| formula | system | theory | remark | ⁸⁹Y Fermi contact coupling a_iso [MHz] | ⁸⁹Y uniaxial hyperfine constant (A∥ − a_iso)/2 [MHz] |
|---|---|---|---|---|---|
| C-type yttria | missing O atom neighboring a Si-for-Y substitution, charge +2, spin 1/2, on the Y site with 6 O at a mean 2.28 Å, about C1 symmetry, nucleus: Y with 5 O at 2.19 to 2.46 Å, with the most spin | DD-PBE0 on HSE06 geometries | hardly checked against measurements for such a metal; the orbital term is left out, and may be large; the isotropic part lacks core polarization | -84.2 | -6.11 |